Computed values

Task: estimate the r2SCAN result for monoclinic Ga3GeCN3 (space group Pm, no. 6).
Answer: ΔH_f -0.38 eV atom⁻¹